Simulation summary

Calculations on hexagonal Y₃CuSiS₇ (P6₃, hexagonal) with r2SCAN meta-GGA yield a calculated density of 4.01 g cm⁻³, a formation energy with respect to competing phases of -30 meV per atom and an atomization energy per atom of 5.23 eV per atom. Experiment gives it a density of 4.069 g/cm³ (hexagonal, X-ray density).

With r2SCAN meta-GGA, we obtain for orthorhombic VMn₂NiP₂ (Pmc2₁, orthorhombic) a calculated density of 6.37 g cm⁻³, a formation energy with respect to competing phases of 16 meV per atom, an atomization energy per atom of 4.44 eV per atom and a N(EF) of 0.14 per eV per atom.

With r2SCAN meta-GGA, we obtain for BaTeS3 (Pnma) a calculated density of 4.12 g cm⁻³, a formation energy with respect to competing phases of -44 meV per atom and an atomization energy per atom of 3.70 eV per atom.

With r2SCAN meta-GGA, we obtain for hexagonal Y₅Ge₃ (P6₃/mcm, hexagonal) a calculated density of 5.46 g cm⁻³, a formation energy with respect to competing phases of -41 meV per atom, an atomization energy per atom of 4.96 eV per atom and a N(EF) of 0.49 per eV per atom. In experiments on it, the density is 5.4 g/cm³ (hexagonal).